DFT results

Compound	Case	Theory	Remark	Energy of the crystal that it was cut from relative to the bulk monoclinic (P21/c) phase [meV per cation]
substrate-free ZrO2 film 3 cation layers thick, cut parallel to the (110) plane of the non-polar Pbcn crystal	Miller indices referred to a 5.0 × 5.6 × 5.2 Å cell, clean surface	LDA on r2SCAN+rVV10 geometries	not checked against measurements	198.1
freestanding (001)-oriented HfO2 thin film 4 cation layers thick, cut from the ferroelectric orthorhombic Pca2_1 phase	polar axis ∥ c, 2 (O → 2 F)/26 Å² on each face, +/− faces defined by as-cut P	one-shot HSE06 on r2SCAN+rVV10 orbitals and geometries	not checked against measurements	71.9